{"formula": "monoclinic thallium metaphosphate", "sg": "No. 14", "xc": "DFT-r2SCAN", "static dielectric constant": 14.2}
{"formula": "monoclinic HfCu2Te2S", "sg": "No. 12", "xc": "DFT-r2SCAN", "static dielectric constant": 14.0}